Simulation summary

compound  space group  method  remark  result  measured
SnIn2AgBa  #107  r2SCAN  -  principal component of the electric field gradient at the barium site 4.71 ×10²¹ V/m²; ηQ(Ba) 0.00; size of the Ba NMR quadrupolar coupling CQ 26.9 MHz; highest ν_NQR(Ba) 13.4 MHz; principal component of the electric field gradient at the silver site -3.85 ×10²¹ V/m²; ηQ(Ag) 0.00  -
FrFe2Cl8  C2/m  r2SCAN+U+rVV10  -  Fe–Cl nearest-neighbor distance 2.17 angstrom; Fr–Cl nearest-neighbor distance 3.59 angstrom  -
BaNdFe2O5  P4/mmm  HSE06  4f levels left out  calculated direct gap Eg^dir 1.62 eV  -
BiNdTl2S4  #10  r2SCAN+rVV10  -  CBM effective mass 0.26 mₑ  -
Tm2Fe3Si5  P4/mnc  r2SCAN  4f levels left out  calculated bandgap energy 0.00 eV  band gap = 0 eV (Sc2Fe3Si5 type, a metal, no gap)
Ni7Sb3  #12  r2SCAN  -  reflectivity at 450 nm 45 %; reflectivity at 550 nm 54 %; reflectivity at 633 nm 59 %; reflectivity at 650 nm 60 %  -
Ho2BaTe4  #62  r2SCAN+rVV10  -  formation energy -1.83 eV/atom  -
Bi4In2SrBa2  #12  r2SCAN+rVV10  -  average QTAIM atomic volume of Ba 30.7 Å^3; average QTAIM atomic volume of Sr 20.7 Å^3; average QTAIM atomic volume of In 28.1 Å^3; average QTAIM atomic volume of Bi 46.3 Å^3  -
Zn3PCl3  #6  r2SCAN+rVV10  -  CBM effective mass 0.32 mₑ  -
Sc4GeAs2S  P2/m  r2SCAN  -  occupation n_4s per As atom 1.6; mean energy of the filled arsenic 4s states measured from the Fermi level -10.92 eV; occupation n_4p per As atom 4.1; mean energy of the filled arsenic 4p states measured from the Fermi level -2.77 eV; occupation n_3p per S atom 4.8; mean energy of the filled sulfur 3p states measured from the Fermi level -4.62 eV  -
RuZr3N  #63  r2SCAN  -  reflectivity at 450 nm 50 %; reflectivity at 550 nm 50 %; reflectivity at 633 nm 54 %; reflectivity at 650 nm 54 %  -
CsK2C2O6  #12  r2SCAN  -  D(EF) 0.64 per eV per atom  -